Computed values

When Hg2BeTe3 (P-3m1) is calculated with PBEsol, the theoretical band gap is 0.00 eV.